Relaxed structures from a DFT study of a Si vacancy near the interface of SiO2 on 4H-SiC(1-100)

They can include metastable forms and reference structures, such as a clean host or a free molecule. Learned potentials proposed many of the starting structures, and made any amorphous part.

A periodic cell (C80H4O69Si111, net moment 2 μB), relaxed in r2SCAN:
264
Lattice="12.3112 0 0 0 10.0772 0 -0.1149 0.7693 25.09" pbc="T T T"
Si 7.615 5.169 0.189
Si 4.515 5.281 0.181
C 7.751 7.075 0.213
C 1.476 7.183 0.246
C 4.591 7.196 0.162
H 2.997 10.038 0.203
Si 1.468 5.293 0.321
Si 10.74 5.146 0.36
C 10.733 7.039 0.385
Si 6.082 2.696 1.147
Si 3.013 2.785 1.134
C 9.143 4.544 1.136
C 6.065 4.58 1.057
Si 3.039 7.765 1.142
Si 6.147 7.776 1.063
Si 9.174 2.699 1.236
Si 12.284 2.652 1.172
C 12.291 4.538 1.186
C 3.022 4.68 1.195
Si 9.203 7.761 1.21
Si 12.271 7.762 1.198
C 3.018 9.633 1.225
C 12.221 9.64 1.212
C 6.146 9.659 1.174
C 9.18 9.656 1.195
Si 4.569 0.207 2.041
C 1.515 2.091 2.05
C 4.537 2.106 2.017
Si 1.475 0.198 2.076
Si 7.647 0.192 2.099
Si 10.712 0.188 2.114
C 7.62 2.088 2.075
C 10.732 2.083 2.085
Si 6.097 5.22 2.883
Si 9.17 5.214 2.925
C 3.033 7.144 2.934
C 6.13 7.12 2.863
Si 12.273 5.204 2.961
Si 3.031 5.255 2.96
C 9.195 7.111 2.96
C 12.274 7.105 2.958
Si 1.5 2.711 3.834
Si 4.556 2.713 3.81
Si 7.638 2.706 3.835
Si 10.73 2.705 3.848
C 4.572 4.605 3.817
C 7.633 4.594 3.808
C 10.718 4.593 3.828
Si 7.647 7.737 3.818
Si 1.493 7.753 3.85
Si 4.581 7.757 3.798
C 4.561 9.645 3.827
C 1.5 4.602 3.86
Si 10.736 7.733 3.852
C 1.466 9.641 3.869
C 7.644 9.624 3.851
C 10.721 9.622 3.875
Si 3.014 0.192 4.742
Si 6.098 0.187 4.713
Si 9.182 0.178 4.737
C 3.03 2.088 4.72
C 6.098 2.081 4.696
C 9.187 2.074 4.721
C 12.269 2.087 4.731
Si 12.241 0.193 4.782
Si 1.495 5.239 5.635
Si 4.575 5.232 5.597
Si 7.648 5.224 5.592
Si 10.731 5.226 5.608
C 1.487 7.135 5.636
C 4.572 7.13 5.588
C 7.648 7.114 5.593
C 10.734 7.116 5.624
Si 3.033 2.715 6.49
Si 6.115 2.702 6.463
Si 9.198 2.705 6.49
Si 12.271 2.721 6.498
C 3.043 4.609 6.515
C 6.112 4.589 6.47
C 9.197 4.586 6.482
C 12.263 4.61 6.517
Si 6.113 7.742 6.479
Si 9.189 7.728 6.495
Si 3.032 7.755 6.51
Si 12.252 7.752 6.543
C 2.992 9.643 6.54
C 6.092 9.629 6.478
C 9.169 9.615 6.496
C 12.211 9.639 6.602
C 4.581 2.081 7.338
C 7.656 2.067 7.347
C 1.488 2.097 7.38
C 10.745 2.109 7.389
Si 7.636 10.25 7.351
Si 4.564 10.263 7.372
Si 10.627 0.229 7.469
Si 1.442 10.292 7.467
Si 6.129 5.215 8.24
C 6.133 7.105 8.245
Si 3.048 5.235 8.306
Si 9.222 5.18 8.271
Si 12.267 5.223 8.31
C 3.034 7.149 8.301
C 9.193 7.069 8.259
C 12.255 7.138 8.327
Si 4.616 2.708 9.089
Si 7.69 2.681 9.117
C 7.667 4.569 9.102
Si 7.673 7.722 9.14
C 4.605 9.615 9.132
C 7.692 9.602 9.104
Si 10.803 2.633 9.202
Si 1.519 2.679 9.157
C 1.493 4.577 9.178
C 4.617 4.598 9.178
C 10.764 4.551 9.236
Si 4.622 7.733 9.155
Si 10.672 7.706 9.22
Si 1.483 7.797 9.204
C 1.403 9.73 9.315
C 3.093 2.054 9.936
Si 9.33 10.198 9.854
C 9.233 2.032 9.999
C 6.136 2.059 9.955
Si 3.087 10.243 10.049
Si 6.16 10.254 9.986
C 0.092 1.905 10.163
C 0.383 0.347 10.309
Si 7.678 5.22 10.845
Si 1.514 5.234 10.935
C 1.562 7.124 10.944
C 4.696 7.111 10.938
C 7.712 7.118 10.927
Si 4.679 5.218 10.993
Si 10.758 5.225 11.031
C 10.752 7.111 11.008
Si 3.077 2.707 11.633
Si 6.107 2.668 11.707
C 0.091 9.715 11.697
C 6.191 9.666 11.746
C 9.319 9.666 11.715
Si 9.251 2.662 11.765
C 9.155 4.543 11.767
C 3.068 4.592 11.762
Si 3.153 7.701 11.792
Si 0.02 7.802 11.753
Si 6.213 7.795 11.826
Si 9.223 7.798 11.849
C 3.139 9.57 11.817
C 6.241 4.539 11.862
C -0.006 4.638 11.94
Si 0.041 2.732 11.957
C 4.563 2.091 12.602
C 7.652 2.102 12.598
Si 7.735 10.318 12.589
C 1.666 2.05 12.685
C 10.769 2.079 12.702
Si 1.631 10.233 12.682
Si 4.66 10.277 12.665
Si 10.841 10.293 12.668
O 8.739 4.907 13.146
O 3.327 6.931 13.246
O -0.016 7.164 13.273
Si 7.196 4.414 13.523
Si 3.025 5.342 13.466
O 6.423 7.505 13.458
O 9.017 7.549 13.48
Si 0.114 5.56 13.606
H 10.67 2.426 13.739
O 7.359 2.796 13.869
O 2.18 2.514 13.984
Si 3.823 2.778 14.142
O 7.729 9.727 14.114
H 4.709 9.822 14.07
O 1.589 5.273 14.196
O 1.728 9.689 14.205
O 10.938 9.751 14.224
O 4.039 4.41 14.34
Si 7.711 8.102 14.306
O 11.41 5.181 14.803
O 6.68 5.088 14.863
O 4.282 2.089 15.503
O 2.814 7.739 15.746
Si 1.78 8.995 15.66
Si 11.226 9.431 15.797
O 7.68 7.851 15.904
O 0.255 8.519 15.964
O 11.038 3.168 16.443
Si 11.375 4.749 16.362
Si 6.143 5.171 16.384
O 5.106 6.419 16.44
O 9.968 8.763 16.538
O 11.563 0.693 16.622
O 2.307 10.111 16.728
Si 4.015 7.529 16.831
Si 4.243 2.85 16.934
O 5.53 3.803 16.998
O 2.995 3.87 17.078
O 0.499 4.975 17.12
O 10.174 5.521 17.1
O 4.646 9.032 17.096
Si 8.536 8.405 17.207
O 7.462 5.321 17.255
Si 11.723 2.061 17.404
O 0.955 2.459 17.682
Si 3.604 10.157 17.714
Si 1.569 3.955 17.816
O 4.191 1.578 17.944
O 7.791 9.68 17.938
Si 8.836 5.588 18.007
O 3.283 7.098 18.218
O 8.716 7.204 18.319
O 11.054 2.078 18.871
O 8.916 4.41 19.141
O 3.181 9.596 19.178
O 1.85 4.358 19.356
Si 8.021 10.229 19.484
Si 3.336 8.019 19.554
O 9.588 9.798 19.621
O 7.9 1.816 19.762
O 4.815 7.792 20.158
Si 8.579 3.278 20.293
O 11.684 8.155 20.347
Si 11.3 2.149 20.475
O 2.08 7.612 20.46
O 7.009 9.339 20.454
Si 10.67 9.379 20.742
Si 1.221 4.342 20.846
O 0.224 3.073 20.941
O 9.937 2.807 21.044
O 0.393 5.733 21.044
O 11.544 10.72 21.032
Si 0.607 7.343 21.064
Si 6.113 8.091 21.069
O 6.942 6.699 21.24
O 7.808 4.199 21.426
O 2.428 4.144 21.944
O 9.677 8.994 21.952
Si 7.807 5.664 22.16
O 9.246 6.443 22.355
O 5.493 8.364 22.535
O 0.612 7.893 22.573
Si 9.377 7.908 23.077
O 2.922 8.962 23.119
Si 2.727 4.508 23.494
Si 4.461 8.933 23.619
O 7.31 5.478 23.709
Si 1.391 8.788 23.65
O 0.751 10.301 23.697
O 4.077 5.42 23.761
O 4.941 10.502 23.753
O 7.627 0.9 23.878
O 10.479 0.87 23.906
O 1.442 5.422 23.911
O 7.998 8.252 23.914
H 10.685 5.498 24.04
O 10.653 8.135 24.058
Si 11.97 1.036 24.58
Si 6.149 1.121 24.569
Si 9.054 1.206 24.616
O 2.841 3.263 24.576
O -0.103 2.656 24.782
O 5.94 2.732 24.757
O 9.068 2.829 24.824

A periodic cell (C80H4O69Si111, net moment 2 μB), relaxed in r2SCAN:
264
Lattice="12.3112 0 0 0 10.0772 0 -0.1149 0.7693 25.09" pbc="T T T"
Si 7.64 5.19 0.187
Si 4.548 5.303 0.171
C 7.776 7.094 0.202
C 1.509 7.209 0.236
C 4.623 7.215 0.156
H 3.062 10.053 0.168
Si 10.767 5.169 0.345
Si 1.499 5.319 0.309
C 10.758 7.061 0.366
Si 0.002 2.678 1.15
Si 6.115 2.716 1.131
Si 3.047 2.808 1.116
C 6.093 4.601 1.053
C 9.171 4.567 1.125
Si 3.075 7.788 1.128
Si 6.181 7.797 1.054
Si 9.202 2.723 1.217
C 0.008 4.563 1.169
C 3.054 4.702 1.18
Si 9.23 7.785 1.193
Si 12.298 7.787 1.176
C 3.065 9.656 1.192
C 6.186 9.68 1.157
C 9.21 9.68 1.171
C 12.252 9.666 1.185
Si 1.519 0.221 2.031
Si 4.613 0.229 2.019
C 1.547 2.114 2.02
C 4.571 2.127 1.998
Si 7.684 0.216 2.086
Si 10.74 0.213 2.086
C 7.651 2.113 2.061
C 10.76 2.108 2.062
Si -0.01 5.229 2.942
Si 6.129 5.244 2.875
Si 9.198 5.24 2.911
Si 3.065 5.277 2.943
C -0.008 7.13 2.937
C 6.169 7.144 2.856
C 9.225 7.136 2.945
C 3.074 7.165 2.916
Si 1.532 2.734 3.804
Si 4.592 2.736 3.79
Si 7.669 2.734 3.821
Si 10.758 2.732 3.823
C 1.53 4.623 3.834
C 4.604 4.627 3.804
C 7.664 4.623 3.801
C 10.745 4.619 3.81
Si 1.532 7.774 3.817
Si 4.623 7.779 3.784
Si 7.686 7.763 3.814
Si 10.765 7.76 3.831
C 10.752 9.649 3.842
C 1.52 9.662 3.809
C 4.616 9.667 3.804
C 7.688 9.651 3.845
Si -0.014 0.212 4.702
Si 3.065 0.211 4.691
Si 6.145 0.214 4.71
Si 9.224 0.211 4.731
C -0.013 2.109 4.693
C 3.064 2.107 4.685
C 6.132 2.107 4.686
C 9.216 2.11 4.708
Si 1.523 5.254 5.608
Si 4.608 5.255 5.582
Si 7.678 5.257 5.587
Si 10.753 5.255 5.59
C 1.53 7.147 5.6
C 7.693 7.148 5.597
C 10.765 7.144 5.604
C 4.619 7.151 5.576
Si -0.02 2.739 6.463
Si 3.062 2.731 6.454
Si 6.142 2.729 6.455
Si 9.22 2.741 6.48
C -0.027 4.625 6.487
C 3.069 4.624 6.489
C 6.139 4.618 6.464
C 9.223 4.632 6.486
Si -0.012 7.767 6.494
Si 3.073 7.767 6.481
Si 6.156 7.772 6.478
Si 9.238 7.774 6.501
C -0.017 9.655 6.47
C 3.059 9.653 6.474
C 6.153 9.659 6.487
C 9.238 9.661 6.506
C 1.515 2.1 7.317
C 4.603 2.097 7.315
Si 1.506 10.291 7.347
Si 10.784 0.232 7.378
C 7.682 2.108 7.352
C 10.76 2.124 7.366
Si 4.6 10.279 7.351
Si 7.699 10.291 7.378
Si 6.141 5.249 8.235
Si -0.033 5.243 8.277
Si 3.056 5.242 8.281
Si 9.242 5.265 8.275
C -0.016 7.135 8.281
C 6.172 7.144 8.25
C 3.058 7.157 8.277
C 9.27 7.177 8.296
Si 1.498 2.675 9.088
Si 4.604 2.714 9.068
Si 7.679 2.732 9.122
C 1.492 4.571 9.138
C 7.678 4.624 9.099
Si 4.636 7.745 9.143
C 4.582 9.628 9.117
Si 10.766 2.715 9.159
C 4.618 4.605 9.156
C 10.758 4.624 9.224
Si 1.492 7.788 9.168
Si 7.716 7.778 9.163
Si 10.815 7.827 9.218
C 1.347 9.724 9.172
C 7.739 9.663 9.156
C 10.946 9.755 9.205
C -0.005 0.341 9.646
C 3.062 2.043 9.884
C -0.007 1.897 9.982
C 6.12 2.084 9.953
C 9.216 2.118 10.024
Si 3.01 10.233 10.001
Si 6.143 10.277 9.992
Si 9.305 10.323 10.071
Si 7.665 5.257 10.849
Si 1.492 5.207 10.903
C 1.56 7.096 10.919
C 4.704 7.091 10.922
C 7.727 7.153 10.946
Si 4.657 5.199 10.974
Si 10.763 5.298 11.035
C 10.813 7.251 11.047
Si 3.014 2.638 11.591
Si 6.058 2.674 11.712
C 3.032 4.538 11.732
Si 9.21 2.719 11.796
C 9.142 4.602 11.786
Si 3.151 7.647 11.756
Si 6.204 7.799 11.826
C 3.071 9.511 11.76
C 6.137 9.672 11.754
Si -0.027 2.636 11.855
C 6.214 4.548 11.852
C -0.026 4.579 11.894
Si 0.133 7.853 11.919
Si 9.224 7.853 11.897
C 9.228 9.726 11.858
C 1.563 1.897 12.569
C 4.498 2.05 12.573
C 7.6 2.129 12.627
Si 1.466 9.962 12.629
Si 4.568 10.242 12.631
C 10.717 2.111 12.725
Si 7.635 10.342 12.672
Si 10.682 10.33 12.943
O 8.69 4.969 13.155
O 3.287 6.866 13.22
O -0.024 7.035 13.344
Si 2.986 5.274 13.439
Si 7.147 4.456 13.517
O 6.404 7.488 13.454
O 9.002 7.594 13.53
Si 0.09 5.425 13.605
H 10.734 2.58 13.72
O 2.059 2.354 13.881
O 7.307 2.845 13.882
H 4.597 9.773 14.032
Si 3.698 2.679 14.101
O 1.565 5.151 14.192
O 1.704 9.627 14.206
O 7.592 9.726 14.187
O 3.961 4.302 14.315
Si 7.66 8.097 14.342
O 10.678 9.943 14.541
O 11.373 5.006 14.781
O 6.62 5.127 14.853
O 4.094 1.998 15.485
Si 1.714 8.941 15.663
O 2.728 7.668 15.764
O 7.63 7.804 15.934
O 0.177 8.505 15.963
Si 11.136 9.403 16.005
O 11.017 3.022 16.449
Si 11.303 4.619 16.354
Si 6.072 5.115 16.369
O 5.03 6.357 16.455
O 9.935 8.602 16.686
O 2.239 10.051 16.736
Si 3.944 7.474 16.836
Si 4.149 2.792 16.897
O 5.457 3.714 16.89
O 11.483 0.541 16.995
O 2.934 3.843 17.105
O 0.41 4.888 17.132
O 10.071 5.381 17.059
O 4.58 8.979 17.074
O 7.373 5.208 17.277
Si 8.463 8.306 17.272
Si 11.687 2.015 17.527
O 0.935 2.39 17.731
Si 3.55 10.11 17.703
Si 1.507 3.906 17.844
O 4.138 1.532 17.922
Si 8.76 5.478 18.009
O 7.742 9.601 17.987
O 3.24 7.058 18.241
O 8.622 7.081 18.358
O 11.031 2.238 18.979
O 8.873 4.33 19.165
O 3.155 9.563 19.178
O 1.764 4.327 19.381
Si 8.013 10.191 19.512
Si 3.328 7.992 19.566
O 9.594 9.797 19.607
O 7.881 1.771 19.801
O 4.818 7.778 20.145
Si 8.547 3.231 20.344
O 11.703 8.169 20.344
O 2.093 7.586 20.499
O 7.02 9.307 20.496
Si 11.274 2.185 20.579
Si 10.678 9.385 20.733
Si 1.193 4.351 20.892
O 11.542 0.652 21.039
O 0.19 3.097 21.089
O 0.373 5.746 21.082
Si 0.608 7.351 21.083
Si 6.108 8.06 21.072
O 9.883 2.778 21.152
O 6.927 6.666 21.238
O 7.772 4.176 21.453
O 2.45 4.173 21.936
O 9.678 8.991 21.933
Si 7.801 5.649 22.164
O 9.239 6.439 22.345
O 5.491 8.335 22.534
O 0.616 7.923 22.582
Si 9.376 7.908 23.06
O 2.947 8.984 23.111
Si 2.761 4.534 23.483
Si 1.417 8.816 23.643
Si 4.484 8.944 23.614
O 4.112 5.444 23.749
O 7.319 5.484 23.717
O 0.785 10.332 23.679
O 4.983 10.509 23.731
O 7.66 0.922 23.851
O 10.509 0.896 23.881
O 1.476 5.449 23.9
O 8.001 8.262 23.896
H 10.709 5.519 24.025
O 10.653 8.149 24.038
Si 6.186 1.138 24.549
Si 11.998 1.065 24.556
Si 9.084 1.231 24.591
O 2.876 3.286 24.559
O 5.973 2.748 24.741
O -0.078 2.684 24.758
O 9.093 2.854 24.805

A periodic cell (C80H4O69Si111, charge -1, net moment 3 μB), relaxed in r2SCAN:
264
Lattice="12.3112 0 0 0 10.0772 0 -0.1149 0.7693 25.09" pbc="T T T"
Si 7.623 5.16 0.192
Si 4.525 5.271 0.182
C 7.759 7.065 0.212
C 1.485 7.176 0.245
C 4.601 7.186 0.157
H 3.026 10.028 0.187
Si 1.475 5.285 0.323
Si 10.746 5.137 0.362
C 10.74 7.03 0.383
Si 3.022 2.776 1.135
C 9.15 4.534 1.135
C 6.073 4.57 1.056
Si 3.05 7.758 1.142
Si 6.157 7.767 1.065
Si 12.291 2.643 1.173
Si 6.093 2.685 1.151
Si 9.182 2.689 1.239
C 12.297 4.53 1.184
C 3.031 4.67 1.192
Si 9.211 7.752 1.212
Si 12.278 7.754 1.2
C 3.035 9.625 1.209
C 6.157 9.649 1.171
C 9.188 9.646 1.192
C 12.23 9.632 1.206
Si 4.581 0.197 2.042
C 1.525 2.082 2.043
C 4.546 2.097 2.015
Si 1.492 0.188 2.063
Si 7.657 0.181 2.103
Si 10.72 0.178 2.117
C 7.629 2.078 2.076
C 10.74 2.074 2.084
Si 6.106 5.21 2.888
Si 9.178 5.204 2.93
C 3.045 7.133 2.926
C 6.138 7.11 2.86
Si 3.039 5.245 2.961
Si 12.279 5.195 2.964
C 9.202 7.101 2.958
C 12.281 7.095 2.954
Si 1.506 2.702 3.835
Si 4.565 2.703 3.815
Si 7.65 2.695 3.843
C 4.58 4.595 3.816
C 7.641 4.583 3.808
C 10.724 4.583 3.826
Si 1.504 7.744 3.844
Si 4.591 7.748 3.799
Si 7.654 7.727 3.822
C 1.488 9.631 3.839
C 4.575 9.636 3.823
C 7.656 9.615 3.849
Si 10.738 2.694 3.853
C 1.508 4.592 3.854
Si 10.742 7.725 3.857
C 10.731 9.613 3.869
Si 3.024 0.181 4.736
Si 6.112 0.177 4.719
C 3.038 2.078 4.717
C 6.107 2.072 4.699
C 9.197 2.064 4.725
C 12.278 2.077 4.725
Si 9.194 0.168 4.751
Si 12.266 0.181 4.763
Si 1.496 5.226 5.635
Si 4.582 5.224 5.6
Si 7.657 5.212 5.6
Si 10.734 5.216 5.615
C 1.499 7.119 5.62
C 4.579 7.121 5.584
C 7.651 7.101 5.588
C 10.739 7.107 5.622
Si 3.036 2.705 6.492
Si 6.124 2.694 6.472
Si 9.219 2.678 6.509
Si 12.262 2.697 6.506
C 3.046 4.599 6.513
C 6.116 4.581 6.472
C 9.204 4.571 6.489
C 12.265 4.592 6.514
Si 3.036 7.747 6.505
Si 6.121 7.737 6.481
Si 9.191 7.726 6.499
Si 12.268 7.747 6.534
C 3.007 9.634 6.531
C 6.103 9.623 6.482
C 9.172 9.604 6.496
C 12.263 9.629 6.53
C 4.585 2.075 7.339
C 1.493 2.088 7.376
C 7.662 2.062 7.357
C 10.755 2.052 7.404
Si 7.653 10.244 7.37
Si 1.446 10.28 7.446
Si 4.571 10.255 7.372
Si 10.686 10.178 7.502
Si 6.129 5.216 8.243
C 6.129 7.105 8.247
Si 3.042 5.231 8.304
Si 9.225 5.194 8.277
Si 12.26 5.226 8.306
C 3.033 7.144 8.295
C 9.185 7.081 8.255
C 12.263 7.123 8.311
Si 4.609 2.706 9.092
Si 7.688 2.683 9.131
C 7.663 4.574 9.104
Si 7.674 7.734 9.143
Si 10.669 7.865 9.143
C 4.585 9.615 9.135
C 7.655 9.609 9.123
Si 10.785 2.61 9.203
Si 1.508 2.675 9.153
C 10.758 4.545 9.23
C 1.487 4.57 9.173
C 4.611 4.597 9.177
Si 4.615 7.734 9.15
Si 1.469 7.79 9.189
C 1.386 9.727 9.306
C 3.083 2.052 9.934
Si 9.289 10.185 9.931
C 9.211 2.042 10.024
C 6.124 2.064 9.963
Si 3.066 10.24 10.04
Si 6.138 10.257 9.994
C 0.081 1.903 10.162
C 0.368 0.347 10.308
Si 7.67 5.232 10.845
Si 1.5 5.238 10.925
C 1.547 7.127 10.937
C 4.682 7.115 10.936
C 7.7 7.13 10.933
Si 4.668 5.224 10.989
Si 10.742 5.261 11.007
C 10.737 7.153 10.971
Si 3.06 2.71 11.627
Si 6.094 2.675 11.711
Si -0.006 7.809 11.735
C 0.067 9.721 11.699
Si 9.232 2.68 11.773
C 3.055 4.596 11.758
C 9.146 4.562 11.77
Si 3.134 7.705 11.783
Si 6.2 7.802 11.827
C 3.116 9.574 11.814
C 6.169 9.675 11.764
C 9.264 9.689 11.799
Si 0.022 2.741 11.947
C 6.228 4.549 11.863
C -0.023 4.65 11.928
Si 9.214 7.82 11.852
C 4.545 2.097 12.603
C 7.633 2.115 12.621
Si 7.704 10.329 12.638
C 1.648 2.058 12.681
C 10.755 2.093 12.707
Si 1.606 10.239 12.674
Si 4.633 10.281 12.664
Si 10.812 10.305 12.679
O 8.724 4.93 13.151
O 3.31 6.936 13.242
O -0.033 7.171 13.264
Si 7.182 4.436 13.518
Si 3.008 5.347 13.457
O 6.403 7.497 13.462
O 8.998 7.558 13.493
Si 0.099 5.568 13.587
H 10.666 2.444 13.744
O 7.337 2.823 13.885
O 2.161 2.519 13.985
Si 3.803 2.784 14.134
H 4.667 9.831 14.073
O 1.572 5.28 14.19
O 1.714 9.703 14.206
O 7.656 9.728 14.166
O 10.938 9.774 14.244
O 4.018 4.416 14.343
Si 7.687 8.099 14.312
O 11.403 5.184 14.798
O 6.669 5.107 14.867
O 4.26 2.096 15.501
O 2.812 7.75 15.743
Si 1.774 9.003 15.652
Si 11.222 9.432 15.805
O 7.672 7.83 15.914
O 0.253 8.522 15.973
O 11.04 3.162 16.439
Si 11.369 4.747 16.351
Si 6.136 5.175 16.382
O 5.1 6.424 16.455
O 9.965 8.754 16.544
O 11.553 0.681 16.658
O 2.301 10.114 16.73
Si 4.008 7.537 16.828
Si 4.232 2.856 16.926
O 5.519 3.807 16.996
O 2.987 3.878 17.086
O 0.488 4.974 17.123
O 10.165 5.509 17.097
O 4.642 9.038 17.1
Si 8.531 8.393 17.204
O 7.45 5.311 17.267
Si 11.719 2.061 17.41
O 0.951 2.459 17.69
Si 3.598 10.164 17.712
Si 1.56 3.958 17.818
O 4.184 1.586 17.943
O 7.79 9.67 17.941
Si 8.83 5.581 18.006
O 3.27 7.108 18.215
O 8.714 7.195 18.324
O 11.049 2.096 18.879
O 8.916 4.402 19.144
O 3.181 9.603 19.18
O 1.841 4.36 19.359
Si 8.022 10.221 19.483
Si 3.336 8.025 19.551
O 9.591 9.798 19.621
O 7.9 1.809 19.763
O 4.816 7.791 20.148
Si 8.577 3.273 20.295
O 11.691 8.158 20.347
Si 11.298 2.153 20.482
O 2.083 7.614 20.462
O 7.012 9.333 20.456
Si 10.673 9.378 20.744
Si 1.22 4.343 20.852
O 11.545 0.644 21.03
O 0.222 3.076 20.952
O 0.395 5.735 21.048
O 9.932 2.804 21.053
Si 0.612 7.345 21.068
Si 6.112 8.084 21.066
O 6.94 6.691 21.235
O 7.801 4.194 21.424
O 2.432 4.143 21.943
O 9.68 8.986 21.95
Si 7.807 5.659 22.16
O 9.247 6.438 22.344
O 5.491 8.353 22.529
O 0.618 7.893 22.574
Si 9.379 7.899 23.077
O 2.929 8.958 23.117
Si 2.734 4.503 23.497
Si 4.468 8.925 23.622
O 7.315 5.472 23.707
Si 1.399 8.784 23.656
O 0.758 10.297 23.692
O 4.955 10.493 23.746
O 4.086 5.414 23.756
O 7.637 0.892 23.874
O 10.486 0.864 23.9
O 1.449 5.418 23.908
O 7.999 8.239 23.907
H 10.689 5.494 24.04
O 10.656 8.125 24.054
Si 11.975 1.029 24.581
Si 6.16 1.111 24.571
Si 9.062 1.198 24.618
O 2.849 3.256 24.571
O -0.098 2.649 24.777
O 5.951 2.722 24.756
O 9.074 2.821 24.824
